Computed values

formula & space group & case & theory & result \\
\hline
monoclinic ordered Mg0.25Zn0.5Hg0.25Se0.5Te0.5 & Pm & - & r2SCAN & compression modulus 49 GPa \\
hexagonal hafnium zirconium titanium nitride HfZrTiN3 & P-6m2 & - & r2SCAN & density of states N(E) averaged over approximately E_F ± 0.4 eV 0.278 states/eV per atom \\
trigonal Ca6SbP5 & P31m & - & r2SCAN & E_form -1.20 eV atom⁻¹ \\
tetragonal lithium lutetium sulfide LiLuS2 & I4_1/amd & - & MS0 & conduction-band effective mass 0.37 m_0 \\
rhombohedral ordered InP0.25Sb0.75 (11-20) & R3m & 6.7 Å film & PBEsol & ionization potential 4.76 eV \\
Au2In6Sn & P-3m1 & - & SevenNet-0 (machine-learned potential) & C44 4.74 GPa; ν_H 0.438; isotropic aggregate V_P 2.382 km/s; S-wave velocity of the polycrystalline material 0.790 km/s; Θ_D (elastic) 89.09 K \\
orthorhombic intermetallic HfAgZn14 & Amm2 & point defect Ag_Zn (q = 0) (next to 11 Zn), 32-atom cell & PBEsol & density of states N(E) averaged over approximately E_F ± 0.4 eV 0.295 states/eV per atom \\
tetragonal intermetallic ZrCuAl2 & P4/mmm & point defect Ga_Al, 1 in 16 & optB88-vdW & density of states N(E) averaged over approximately E_F ± 0.4 eV 0.409 states/eV per atom \\